First-principles data

According to rev-vdW-DF2, W2TiMoSe8 (Pmm2) has an average DOS within approximately ±0.4 eV of the Fermi level of 0.321 states/eV per atom. At the LAK level, TaNbN2 (P-6, #174) shows an average DOS within approximately ±0.4 eV of the Fermi level of 0.099 states/eV per atom.